With rev-vdW-DF2//r2SCAN+rVV10, we obtain for a neutral S atom on C's site in hydrogen-terminated 4H-SiC(11-20) surface (in-plane supercell area of 1.07 nm²) (remark: r2SCAN+rVV10 missed its lab check) a segregation energy from the fifth atomic layer to the second atomic layer (negative if favourable) of -0.98 eV and a segregation energy to the third atomic layer referenced to the fifth, negative if favourable of -0.02 eV.